First-principles data

the reaction Ru(Me-amd)2(CO)2* → Ru(Me-amd)(CO)2* + Me-amd* on Ru(10-15) precovered with 23.6 B per nm², 1.69 nm² cell, Me-amd: N,N'-dimethylacetamidinate by RPBE//rev-vdW-DF2 (remark: this method puts whole depositions too far uphill; the search may have missed a lower arrangement of the layer) -> energy change of the surface reaction, each species adsorbed on its own -3.50 eV